Calculated properties

crystal  case  theory  Ni–C distance in the transition state, breaking bond [Å]  magnitude of the imaginary frequency at the transition state in the rigid-slab approximation [cm^-1]  total net Bader charge of the adsorbed species in the TS geometry [e]  ΔZPE‡ (forward) [eV]
the reaction Ni(tmeda)(C2H5)Cl* → Ni(tmeda)Cl* + C2H5* on Al-terminated Ni2Al3(10-11)  tmeda: tetramethylethylenediamine  rev-vdW-DF2  3.22  155  -2.69  -0.02